1. tin interstitial in amorphous Ta₄N, relaxed from the largest voids, site-averaged: DFT (r2SCAN) (remark: a learned potential made the glass) QB(Sn), relaxed site -0.88 e, Sn Bader volume at the local minimum 21.5 Å^3, local magnetic moment of Sn in the relaxed position 0 μ_B, equilibrium distance between Sn and the closest atom 2.69 Å
2. ruthenium monosilicide (#221), vacancy-mediated Sn diffusion, replacing silicon, with a silicon-site vacancy as its partner: DFT (r2SCAN) Bader charge on Sn at the saddle point 0.85 e, μ(Sn) at the transition state 0 μ_B, relaxation volume at the saddle point 9.3 Å^3, d_min(Sn-Ru) at the TS 2.39 Å
3. titanium diboride (#191), Sn dopant on a Ti site (Sn_Ti): DFT (r2SCAN) Sn Bader charge 1.41 e, Sn site moment, m(Sn) 0 μ_B, defect relaxation volume 6.0 Å^3, minimum Sn-B distance 2.45 Å, minimum Sn-Ti distance 3.02 Å
4. F-terminated Si(100)-(2×1) (one F per dimer atom), Sn atom (in C6H18N3Sn; bonded to 3 N, and to F of the surface) of reacted Sn(NMe2)4 (split into C6H18FN3Sn (with F from the slab, with no bond to the surface) and C2H6N (on Si)), surface coverage 0.85 nm⁻²: r²SCAN on r²SCAN+rVV10 geometries (remark: other products may be lower) Bader charge on Sn in the ground state 2.18 e, Bader charge of Sn with the core hole (hole charge included) 2.39 e, gain in QTAIM electron population of the adsorbate due to the core hole (exaggerates the charge transfer) 0.17
5. bare monoclinic HfO2(-111), Sn atom (bonded to 4 N, and to 2 O of the surface) of intact adsorbed Sn(NMe2)4, coverage 0.76 per nm²: r²SCAN on r²SCAN+rVV10 geometries Bader charge on Sn in the ground state 2.26 e, Bader charge of Sn with the core hole (hole charge included) 2.47 e, gain in QTAIM electron population of the adsorbate due to the core hole (exaggerates the charge transfer) 0.26
6. additional tin atom in an amorphous SiOCN matrix containing 11% hydrogen, charge state 0, averaged over cells: DFT (r2SCAN) (remark: the glass is a bond-switching model) Bader charge on the tin (Sn) atom before migration 0.99 e, total spin moment at the initial state (IS) of the hop 0.0 μ_B, closest-atom distance from Sn at the starting site for migration 1.93 Å, strain energy of the glass in the initial state of migration 4.39 eV
7. PtAl2 (Fm-3m), Sn migration by the vacancy mechanism, on Al's site, paired with a vacancy of Al: DFT (r2SCAN) Bader charge on Sn at the saddle point 0.63 e, μ(Sn) at the transition state 0 μ_B, relaxation volume at the saddle point 2.9 Å^3, d_min(Sn-Pt) at the TS 2.53 Å, d_min(Sn-Al) at the TS 3.07 Å